First-principles data

When strontium hydride chloride [P4/nmm] is calculated with DFT (r2SCAN), the mass density is 3.51 g/cm^3, the formation energy with respect to competing phases is -49 meV atom⁻¹ and the cohesion energy is 3.63 eV/atom. In experiments on it, the density is 3.52 g/cm³ (PbFCl type).

When MgZnAsF [Cmcm] is calculated with r2SCAN+rVV10, the mass density is 4.26 g/cm^3, the formation energy with respect to competing phases is 103 meV atom⁻¹ and the cohesion energy is 3.48 eV/atom.

We ran rev-vdW-DF2 on NaSr₃F₆ (sodium strontium fluoride) [R-3m] and found that its mass density is 3.50 g/cm^3, its formation energy with respect to competing phases is 61 meV atom⁻¹ and its density of states at the Fermi level is 0.07 per eV per atom.

We ran r2SCAN+rVV10 on Cd₂AuAlTe₄ (cadmium gold aluminum telluride) [I-42m] and found that its mass density is 6.23 g/cm^3, its formation energy with respect to competing phases is 41 meV atom⁻¹ and its cohesion energy is 2.93 eV/atom.